DFT results

Task: estimate the r2SCAN result for polar orthorhombic (Pca21) ZrO2 ((111) film at +1% biaxial strain, uniform polarization reversal with the polar and spacer layers swapping roles) (remark: not checked against measurements).
Answer: switching barrier Eb 36.9 meV per formula unit and ½ΔP on switching, c-axis component 48.8 μC/cm²

Q: What does r2SCAN give for an O atom (bonded to 3 In and 1 Ga at 1.83 to 2.33 Å) in a-InGaZnO (In:Ga:Zn = 3:1:1) (defect-free quenched configuration #4) (remark: such values missed their lab check; a learned potential made the glass)?
A: The ¹⁷O C_Q is -2.93 MHz and the quadrupolar asymmetry is 0.62.